DFT results

H-covered Si(110) with one adatom bound to each topmost Si, etch step (*Si)Si(OH)3 + H2O(g) + H2O(g) → *SiH + H2O(g) + Si(OH)4(g) (H2O breaking the last Si-Si back bond, with a second H2O as the proton's relay; once the site has reacted with 2 H2O), 1.25 nm² surface cell by rev-vdW-DF2//r2SCAN+rVV10 (remark: not checked against measurements; may include the relief of strain in an etched pit) -> E_rxn (non-interacting products minus non-interacting reactants) -2.32 eV, relative energy of the adsorbed product state (separated reactants = 0) -3.01 eV, energy change on desorption of both gaseous product molecules 0.69 eV
amorphous GeSe2, reaction Ge-Se + HCl → Ge-Cl + H-Se of one molecule with one Ge-Se bond, lowest found in a search over such bonds by r2SCAN on r2SCAN+rVV10 geometries (remark: the same calculation in r2SCAN+rVV10 missed its lab check on reaction energies; a learned potential made the glass) -> product-state energy with the free molecule plus empty glass as the zero of energy (negative = more stable) -0.09 eV
α-cristobalite SiO2(101) with 4.9 single silanols per nm², reaction O-InMe2* → O-In(CH2)* + CH4 (hydrogen transfer between ligands; following O-H* + InMe3 → O-InMe2* + CH4; the grafted In is bonded to one O and one OH of the surface), 1.63 nm² cell by rev-vdW-DF2//r2SCAN+rVV10 (remark: not checked against measurements) -> energy of reaction to the separated products, best of the sites examined 2.35 eV
HCHO* → CH2* + O* on Ru(0001) precovered with 2.0 CH2CHCHCH2/nm², surface cell area 1.02 nm² by RPBE//rev-vdW-DF2 (remark: not checked against measurements) -> reaction energy E_rxn, non-interacting separate adsorbates -0.82 eV
otherwise clean silicon (001)-(2×1) surface whose top atomic layer is germanium, reaction Si2H5* → SiH2* + SiH3* (decomposition of an adsorbed fragment; the group's SiH3 moves to a surface Ge atom that is three or more bonds from its site, and its Si atom bonds to a surface Ge atom that is two bonds from its site) at the two atoms of one dimer (Ge-Si2H5 and Ge-H), 2.36 nm² surface cell by r2SCAN+rVV10 (remark: not checked against measurements; a state with two lone dangling bonds may have a lower, spin-polarized form; the reference surface relaxed to a lower form) -> reaction energy ΔE 0.16 eV
otherwise H-covered Ge(001) with a (2×1) reconstruction, reaction I* + H* → HI(g) (recombinative desorption) at the two atoms of one dimer (Ge-I and Ge-H), 2.56 nm² surface cell by r2SCAN+rVV10 (remark: not checked against measurements) -> reaction energy to the separated products 2.43 eV
bond-breaking step HCHO* → CH2* + O* on fluorine-precovered rhodium (111), 11.9 F nm⁻², surface cell area 1.01 nm² by optB88-vdW//rev-vdW-DF2 (remark: not checked against measurements) -> reaction energy E_rxn, non-interacting separate adsorbates 1.20 eV
amorphous La2Hf2O7, reaction Hf-O + H2 → Hf-H + H-O of one molecule with one Hf-O bond, at one 1.98 Å bond picked for a low transition state, with the attacked Hf bonded to 6 O, and the leaving O to 1 Hf and 2 La at angles of 106° and 128° to the bond by r2SCAN+rVV10 (remark: this method missed its lab check on reaction energies; a learned potential made the glass; other bonds change too; the search is unsure in glasses with a metal; the attacked bond doesn't fully break; the energy may include a settling of the glass) -> product-state energy with the free molecule plus empty glass as the zero of energy (negative = more stable) 0.53 eV
elementary step NH3* + I* ⟶ NH2* + HI* on I-precovered Mo(110) at 6.2 I per nm², surface cell area 1.12 nm² by rev-vdW-DF2 (remark: not checked against measurements) -> reaction energy E_rxn, non-interacting separate adsorbates 1.55 eV
reaction HfCp(NH)Cl2* → HfCp(NH)Cl* + Cl* on Hf/N-terminated HfN(100) by rev-vdW-DF2 (remark: this method puts whole depositions too far uphill) -> reaction energy E_rxn, non-interacting separate adsorbates -0.18 eV
splitting of surface-bound CH3CH2OH into surface-bound CH3CH2O and H on the iridium (111) surface already carrying 1.9 cyclopentadienyl ligands per square nanometer, surface cell area 1.61 nm² by optB88-vdW//rev-vdW-DF2 (remark: not checked against measurements; the layer has a lower arrangement that the search missed) -> reaction energy E_rxn, non-interacting separate adsorbates 0.05 eV
the reaction Si(CH3)3(OC(CH3)(CHC(CH3)(O)))* → acac* + Si(CH3)3* on Pt(111), acac: acetylacetonate by optB88-vdW//rev-vdW-DF2 (remark: not checked against measurements) -> reaction energy E_rxn, non-interacting separate adsorbates 0.10 eV
glassy Ga2O3, reaction Ga-O + HF → Ga-F + H-O of one molecule with one Ga-O bond, minimum encountered when sampling such bonds by r2SCAN+rVV10 (remark: this method missed its lab check on reaction energies; a learned potential made the glass; the search is unsure in glasses with a metal; the attacked bond doesn't fully break) -> product-state energy with the free molecule plus empty glass as the zero of energy (negative = more stable) -1.88 eV
GaF3 in the amorphous phase, ligand transfer F* + Si(CH3)4 → CH3* + SiF(CH3)3, which hands CH3 to a top Ga atom (originally bonded to 5 F), 1.39 nm² surface cell by HSE06-D3(BJ)//r2SCAN+rVV10 (remark: not checked against measurements; one site of one small amorphous model; the product has a lower form) -> energy of the separated products relative to the separated reactants 0.37 eV, reaction energy of the product desorption step 1.25 eV
surface reaction Ti(CH3)Cl3(ads) + SiI3(ads) → Ti(CH3)Cl2(ads) + SiClI3(ads) on Si/Ti-terminated Ti5Si3(0001) by rev-vdW-DF2 (remark: this method puts whole depositions too far uphill; the program warned about an electronic state; an adsorbed state has a lower form, perhaps behind a barrier; a pose with a barely broken bond is lower) -> reaction energy E_rxn, non-interacting separate adsorbates 1.60 eV
amorphous Si3N4 surface terminated with 4.3 NH2 and 4.3 NH per nm², etch step (*N)3Si(OH) + H2O(g) → (*N)2Si(OH)2 + *NH (H2O breaking the Si-N back bond), 1.16 nm² slab cell, reaction at the Si with starting bonds of 1.65 Å to O and 1.74, 1.75 and 1.77 Å to N, of which the 1.77 Å one is cleaved by RPBE//r2SCAN+rVV10 (remark: not checked against measurements; its edge-sharing tetrahedra may be unusually reactive; one patch of a glass that a learned potential made; one site of one small amorphous model; the surface is metastable, as it has a lower form) -> product energy minus the sum of the isolated reactant energies 1.14 eV
glassy Ta3N5, reaction Ta-N + HBr → Ta-Br + H-N of one molecule with one Ta-N bond, mean from a sample of 3 typical bonds by rev-vdW-DF2 on r2SCAN+rVV10 geometries (remark: the same calculation in r2SCAN+rVV10 missed its lab check on reaction energies; a learned potential made the glass; the search is unsure in glasses with a metal; many such bonds gave no path; at some sites the attacked bond doesn't fully break; the energy may include a settling of the glass; at some sites the energy may include a settling of the glass) -> product-state energy with the free molecule plus empty glass as the zero of energy (negative = more stable) 2.19 eV
porous organosilicate glass (SiCOH) with two methyl groups to three Si (modelled as Si27C18O45H54), reaction Si-CH3 + HBr → Si-Br + CH4 of one molecule with one Si-CH3 bond, at one 1.84 Å bond picked as typical, with the attacked Si bonded to 3 O and 1 C, and the leaving C to 3 H and 1 Si at angles of 110°, 111° and 112° to the bond by r2SCAN on r2SCAN+rVV10 geometries (remark: the same calculation in r2SCAN+rVV10 missed its lab check on reaction energies; the glass is a bond-switching model) -> reaction energy (relative to the gas-phase molecule and pristine glass, by-product in the gas phase, negative if exothermic) -1.00 eV
hydroxyl-covered alpha-Al2O3(0001) with 15.3 OH groups per square nanometer in bridging positions, etch step *Al + *OH + HF(g) + HF(g) → *Al-F + HF(g) + H2O(g) (HF turning OH into H2O, with a second HF as the proton's relay), 1.37 nm² surface cell by HSE06-D3(BJ)//r2SCAN+rVV10 (remark: not checked against measurements) -> energy of reaction at the most favorable site found, from isolated reactants to desorbed products -0.66 eV
SiH4_ads + F_ads → SiH3_ads + HF_ads on the Si-terminated tetragonal MoSi2(112) surface pre-covered by 9.7 fluorine atoms per square nanometre, surface cell area 1.24 nm² by rev-vdW-DF2 (remark: not checked against measurements; the surface itself rearranges; may include a further rebuilding of the surface) -> reaction energy E_rxn, non-interacting separate adsorbates 0.71 eV
MoP(PF3)* → Mo(PF3)* + P* on the Mo/N-terminated β-Mo2N(001) surface by rev-vdW-DF2 (remark: this method puts whole depositions too far uphill) -> reaction energy E_rxn, non-interacting separate adsorbates 0.15 eV
CH3CH2CH2* → CH3CHCH2* + H* on Al/Ru-terminated RuAl(110) by rev-vdW-DF2 (remark: not checked against measurements) -> reaction energy E_rxn, non-interacting separate adsorbates -0.48 eV
SiCl2CH3* → SiClCH3* + Cl* on Co/Si-terminated CoSi2(110) by optB88-vdW//rev-vdW-DF2 (remark: not checked against measurements) -> reaction energy E_rxn, non-interacting separate adsorbates 0.02 eV
reaction Al(CH3CH(CH2)CH3)(hfac)* → Al(CH3CH(CH2)CH3)* + hfac* on Al/Cu-terminated θ-CuAl2(101), hfac: hexafluoroacetylacetonate by rev-vdW-DF2 (remark: this method puts whole depositions too far uphill; the surface itself rearranges) -> reaction energy E_rxn, non-interacting separate adsorbates 0.92 eV
reaction Al(hfac)I2* → AlI2* + hfac* on Al/Cu-terminated η2-CuAl(001) (axes b < c < a), hfac: hexafluoroacetylacetonate by RPBE//rev-vdW-DF2 (remark: this method puts whole depositions too far uphill) -> reaction energy E_rxn, non-interacting separate adsorbates -0.11 eV
H/AlN(0001), with the reaction site excluded from the H coverage, reaction GaCl(g) + NH2* → NH(GaHCl)* (insertion in a surface bond) at a surface Al atom, θ_H = 0.75 ML, neighbouring Al site occupied by H, cell area 1.00 nm² by rev-vdW-DF2//r2SCAN+rVV10 (remark: not checked against measurements; other bonds change too; the surface rearranged as it relaxed) -> reaction energy with the separated reactants as the zero of energy, to the product -1.34 eV
glassy Si2N2O, reaction Si-N + H2S → Si-SH + H-N of one molecule with one Si-N bond, N bound to 3 Si is displaced from Si with 1 O and 3 N ligands, at a single representative 1.75 Å bond forming Si–N–Si angles of 87° and 134° by r2SCAN+rVV10 (remark: this method missed its lab check on reaction energies; a learned potential made the glass; the attacked bond doesn't fully break) -> product-state energy with the free molecule plus empty glass as the zero of energy (negative = more stable) 2.68 eV
NH2* + O* → NH* + OH* at the Si-terminated (021) facet of ZrSi2, Miller indices referred to axes c < a < b by rev-vdW-DF2 (remark: not checked against measurements) -> reaction energy E_rxn, non-interacting separate adsorbates 0.52 eV
decomposition of surface-bound SiH2I2 to surface-bound SiH2I and I on Si-terminated PtSi(011) (b < a < c) bearing an Pt precoverage of 17.7 per nm², surface cell area 1.58 nm² by rev-vdW-DF2 (remark: not checked against measurements; an adsorbed state may be short-lived; it may split as it lands; the surface itself rearranges) -> reaction energy E_rxn, non-interacting separate adsorbates -1.57 eV
reaction SiH3Cl* → SiH2Cl* + H* on Si-terminated IrSi(011) (axes b < a < c) precovered with 4.4 PF3 per nm², surface cell area 1.57 nm² by RPBE//rev-vdW-DF2 (remark: not checked against measurements) -> reaction energy E_rxn, non-interacting separate adsorbates 0.23 eV
the reaction AlCpI* → AlI* + (Cp)* on Al-terminated D023-ZrAl3(110) by optB88-vdW//rev-vdW-DF2 (remark: this method puts whole depositions too far uphill) -> reaction energy E_rxn, non-interacting separate adsorbates 0.22 eV
otherwise pristine InAs(001)-(2×4)β2, reaction C2H5* → H* + C2H4(g) (β-hydride elimination; the group's β H atom goes to a surface As atom that is bonded to its site) at a threefold atom at the trench's edge and the dimer atom that it bears (In-C2H5 and bare As), 2.96 nm² surface cell by HSE06-D3(BJ)//r2SCAN+rVV10 (remark: not checked against measurements) -> reaction energy to the separated products 1.22 eV, pre-desorption reaction energy (to adsorbed products) 0.90 eV, E_des (product) 0.32 eV